DFT results

A 2D slab of ISbZn (Cmcm) (1 ML) was studied in DFT (LDA), where its ionization energy equals 4.99 eV.

Within DFT-HSE06, BiKO₂(100) (C2/c) (d_slab = 12.8 Å) is found to have an ionization energy of 5.75 eV.

Within HSE12s, CaRb₂Se₄Sn₂(010) (C2/m) (d_slab = 8.3 Å) is found to have an ionization energy of 4.50 eV.

Within r2SCAN+SOC, Bi₂CaF₈(100) (I4/mmm) (d_slab = 8.4 Å) is found to have an ionization energy of 8.58 eV.

The (100) surface of Cd3Zn3S4Se2 (C2) (12.1 Å film) was studied in DFT-HSE06, where its ionization energy equals 6.53 eV.

α-O₂Te(101) (d_slab = 8.1 Å) was studied in HISS, where its ionization energy equals 7.18 eV.

The (11-20) surface of KGeO6I (P312) (7.6 Å film) was studied in DFT (LDA), where its ionization energy equals 6.78 eV.

Within DFT-HSE06, BaCaSi(100) (Pnma) (d_slab = 16.9 Å) is found to have an ionization energy of 3.79 eV.

BaCaLi₂P₂(112̄0) (P3̄m1) (d_slab = 8.8 Å) was studied in DFT (LDA), where its ionization energy equals 2.95 eV.

As₄Ga₄InSb(010) (Imm2) (d_slab = 8.3 Å) was studied in r2SCAN+D3(BJ), where its ionization energy equals 4.82 eV.

Within DFT-r2SCAN, CuGeO₃(010) (P2₁/c) (d_slab = 10.1 Å) is found to have an ionization energy of 6.95 eV.

CaF₂(311) (Fm3̄m) (d_slab = 6.5 Å) was studied in DFT-HSE06, where its ionization energy equals 9.61 eV. Measurements on CaF2 (Fm-3m) find an ionisation energy of 11.96 eV (printed as work function, Fermi energy plus half the gap).